Computed values

Compound & Space group & System & Method & Remark & Result \\
\hline
Ta adatom on Al/Ta-terminated D022 Al3Ta(112) & - & surface reconstruction not considered & RPBE + transition-state theory with r2SCAN vibrations & the same calculation in r2SCAN missed its lab check on pure metals' adatoms; its lowest form is Ta on Al's site plus Al adatom; a lower path may exist; uses lower magnetic states in which it wasn't relaxed & log10 of the defect diffusion coefficient in cm²/s at 300 °C perpendicular to [11-1] -20.5; log10 of the surface diffusion coefficient for mass transport times layer thickness, δD_s in cm³/s, at 100 °C across [11-1] for the stoichiometric crystal -56.9; log10 of the surface diffusion coefficient for mass transport times layer thickness, δD_s in cm³/s, at 300 °C across [11-1] for the stoichiometric crystal -40.4; log10 of the surface diffusion coefficient for mass transport times layer thickness, δD_s in cm³/s, at 400 °C across [11-1] for the stoichiometric crystal -35.8 \\
adsorbate-free Rh (111) facet & - & S atom (bonded to C, and to Rh of the surface) of intact adsorbed COS, surface concentration Γ = 1.01 nm⁻² & RPBE ΔSCF on r2SCAN+rVV10 geometries & not checked against measurements; at best metastable, as a reacted form is lower & S 2p3/2 binding energy plus the adsorbate-free surface's work function minus the 2p3/2 binding energy of S bonded to C in gaseous COS -2.17 eV \\
polar orthorhombic (Pca21) ZrO2 & - & biaxial strain -3% in the (001) film plane, domain-wall-free switching through Pbcm with oxygen anions penetrating the cation planes & DFT (PBEsol) & the same calculation in r2SCAN+rVV10 missed its lab check; real films switch at far lower fields & intrinsic coercive field from max. dE/dP along the path, forward switching 13.9 MV/cm; E_c,int from the path's maximum slope, backward direction 13.9 MV/cm \\
the aqueous cleavage of the Si-N bond of Si(OH)2-NH in the ring Si(OH)2NH(SiH2NH)3 (a cluster model of silicon nitride) by OH⁻ & - & 3 further explicit waters, etchant at 1 mol/L, associative path & ωB97M-V/SMD//B3LYP-D4 & this method missed its lab check; the change with temperature is unreliable; ωB97M-V's Si-N barriers are far below those from measured etch rates & Gibbs free energy barrier at 80 °C (largest rise from the reactants or any preceding minimum) 69.6 kJ/mol; log10(k_Eyring/s⁻¹) per bond at 80 °C with 1 mol/L etchant 2.6 \\
CH2CH2CH2CH2CH2 ring adsorbed on the silicon-terminated (10-11) face of hexagonal MoSi2 & - & - & detailed balance with unit sticking on r2SCAN+rVV10//rev-vdW-DF2 & the same calculation in rev-vdW-DF2 missed its lab check on binding energies & log10 of the desorption rate constant in s⁻¹ at 200 °C 11.7; log10 of the desorption rate constant in s⁻¹ at 300 °C 12.3; log10 of the desorption rate constant in s⁻¹ at 400 °C 12.7 \\
the gas-phase dissociation C3F6 → CF3CFCF + F & - & parent molecule: hexafluoropropene & r2SCAN-D4//ωB97X-D3(BJ) & not checked against measurements & 0 K bond dissociation energy 5.30 eV \\
amorphous In-Ga-Zn-O (In:Ga:Zn = 1:2:1) & - & O atom (bonded to 3 Ga at 1.81 to 2.09 Å), defect-free quenched configuration #2 & LAK on r2SCAN geometries & such values missed their lab check; a learned potential made the glass; the sign means little, as η is near 1 & ¹⁷O C_Q 4.43 MHz \\
amorphous In-Ga-Zn-O (In:Ga:Zn = 4:2:3) & - & Zn atom (bonded to 4 O; 3.42 Å from the defect) at interstitial H (charge -1; as H on metal; nearest metals In at 1.8 Å, Zn at 2.3 Å, In at 2.8 Å, Zn at 3.0 Å and Zn at 3.1 Å) & HSE06 on r2SCAN geometries & such values missed their lab check; a learned potential made the glass; usually not the lowest form at this charge & ⁶⁷Zn quadrupole coupling constant (C_Q) 28.2 MHz \\
Cu2O (cuprous oxide) & Pn-3m, No. 224 & H interstitial adjacent to the H interstitial, charge 0, C1 symmetry, local vibrational mode: the 5th highest of 6 found about its light atoms, a bend or wag of H across its bonds to Cu and Cu & r2SCAN meta-GGA & the structure may be metastable in r2SCAN; the defect has a further local mode, which wasn't calculated & harmonic vibrational frequency 817 1/cm; ω_harm (¹⁶O→¹⁸O, one O at 0.98 Å from defect H) 812 1/cm \\
N-substituted o-HfO2 (Pca2₁, polar) with N on 9.38% of anion sites and compensating vacancies on 4.69% of O sites & - & stress-free Hf32O55N6 cell, monodomain, 1 = long axis, 3 = polarization direction with fluorite as the nonpolar reference & r2SCAN+rVV10 & not checked against measurements & d33 0.5 pm/V; d31 -1.0 pm/V; d32 -1.9 pm/V; d15 0.4 pm/V; d24 9.3 pm/V; effective piezoelectric coefficient d33,f of a clamped film along c -0.40 pm/V \\
aqueous conversion of [Mg(NO3)(H2O)5]⁺ (octahedral, singlet, ligand bound by 1 O) to [Mg(NO3)(H2O)4]⁺ (octahedral, singlet, ligand bound by 2 O) & - & balanced by liquid water; ligand, in any protonation state: nitrate & ωB97M-V/SMD//B3LYP-D4 with no outer waters & not checked against measurements & standard-state Gibbs free energy change (25 °C) 2.6 kJ/mol \\
wurtzite cadmium sulfide & P63mc, No. 186 & substitutional Ru on the Cd site & r2SCAN+rVV10 with HSE06 band edges & - & zero-phonon line energy E_ZPL for capture of an electron by the defect with charge +2 1.43 eV; Franck–Condon relaxation energy on electron trapping by the +2 charge state 0.43 eV; mean phonon energy ħω for electron capture at q = +2 32 meV; lower-bound Huang-Rhys factor for capture of an electron by the defect with charge +2 13.4; classical barrier for electron capture by multiphonon emission at a center of charge +2 0.57 eV; PL band width W(300 K) for electron capture by the +2 state 0.37 eV \\